First-principles data

compound, space group, system, theory, result
hexagonal Ag₃Ca₃AsSb₂, "P6̄2m, hexagonal", -, PET-OMat-S (machine-learned potential), shear modulus (Hill average) 26.65 GPa; Young's modulus (Hill average) 67.73 GPa; elastic constant C11 82.10 GPa; elastic constant C12 35.00 GPa; elastic constant C13 31.47 GPa; elastic constant C33 83.22 GPa
cubic MnCrV₂, "Fm3̄m, cubic", "neutral N interstitial defect (Nᵢ), cell size N_atoms = 32", HSE06, density of states within about 0.4 eV of the Fermi level 0.474 states/eV per atom